First-principles data

With HSE06 + spin-orbit coupling, we obtain for holes in ScAlCO (R-3m) a thermopower S with 1e+18 carriers/cm³ at 600 K of 609 μV/K, a thermopower S with 1e+19 carriers/cm³ at 600 K of 411 μV/K, a thermopower S with 1e+20 carriers/cm³ at 600 K of 213 μV/K and a thermopower S with 1e+21 carriers/cm³ at 600 K of 45 μV/K.
Calculations on perovskite CaNbO₃ with r2SCAN meta-GGA yield a temperature coefficient of resistance (TCR) at room temperature of 0.46 % per K, a 77 K resistivity of 1.5 micro-ohm cm, a 8 nm wire resistivity at room temperature along the best of three axes of 36 micro-ohm cm, a current-weighted electron mean free path at room temperature of 6.7 nm, a Drude lifetime τD at room temperature of 13 fs and a Wiedemann–Franz estimate of κe at room temperature of 32 W/(m·K).